First-principles data

α-cristobalite SiO2(101) with 4.9 Q³ silanols/nm², N atom (in C5H15N2Si; bonded to 2 C and Si; accepting an H bond from O) of the adsorbed product of the step O-H* + SiMe2(NMe2)2 → O-SiMe(NMe2)2* + CH4, coverage = 0.61/nm2
functional: r2SCAN+rVV10
remark: the product may have lower forms
d_min(N–C): 1.46 Å
longest N–C bond length: 1.47 Å
bond length d(N-Si): 1.75 Å
hydrogen-bond distance to the H of the donor O–H group: 1.65 Å
height along the surface normal, measured from the adsorbate-free slab's topmost heavy atom: 1.7 Å

Mo(110), with half a layer of O in threefold hollows (2×1), N atom (in C9H17N2Zr; bonded to 2 C and Zr) of reacted ZrCp(NMe2)3 (split into C9H17N2Zr (on Mo and O) and C2H6N (on Mo)), coverage 0.89 per nm²
functional: r2SCAN+rVV10
remark: other products may be lower
d_min(N–C): 1.45 Å
longest N–C bond length: 1.46 Å
bond length d(N-Zr): 2.09 Å
height along the surface normal, measured from the adsorbate-free slab's topmost heavy atom: 3.0 Å